At the r2SCAN+rVV10//rev-vdW-DF2 level, the reaction C2* → 2 C* on Al/Co-terminated CoAl(110) precovered with 14.3 Al per nm² (0.91 nm² cell) (remark: the same calculation in rev-vdW-DF2 missed its lab check on clean surfaces' barriers; the surface itself rearranges; the barrier may be too high, as the path starts above the reactants' lowest state; the slab's lower magnetic state isn't used) shows an Ea of the reverse step, with the products adsorbed apart as the reference of 1.81 eV.

According to optB88-vdW//rev-vdW-DF2, the step HCOOH* + Cl* → HCOO* + HCl* on Mo(321) with a preadsorbed Cl coverage of 7.2 nm⁻² (in-plane cell area 1.11 nm²) (remark: the same calculation in rev-vdW-DF2 missed its lab check on clean surfaces' barriers; the barrier may be too high, as the path starts above the reactants' lowest state; the layer rearranges into a higher form than its reference, and a lower one may exist) has an Ea of the reverse step, with the products adsorbed apart as the reference of 0.62 eV.

At the rev-vdW-DF2 level, the elementary step Si3H8* → SiH3SiHSiH3* + H* on the Co/Si-terminated CoSi(100) surface precovered by 2.6 acac nm⁻² (1.56 nm² cell, acac: acetylacetonate) (remark: this method missed its lab check on clean surfaces' barriers) shows an Ea of the reverse step, with the products adsorbed apart as the reference of 0.41 eV and an Ea,app (from the gas-phase reactant) of -1.21 eV.

According to r2SCAN+rVV10//rev-vdW-DF2, the reaction Si3H8* → SiH3SiH2SiH2* + H* on Si-terminated Mo3Si(110) precovered with 14.8 F per nm² (1.35 nm² cell) (remark: the same calculation in rev-vdW-DF2 missed its lab check on clean surfaces' barriers; the surface itself rearranges; the layer rearranges into a lower form than its reference; the layer has a lower arrangement that the search missed; counts from the reactant's rearranged layer; the top may be too high, as its layer is in a higher form than the reactant's; may include a further rebuilding of the surface) has an Ea of the reverse step, with the products adsorbed apart as the reference of 0.98 eV.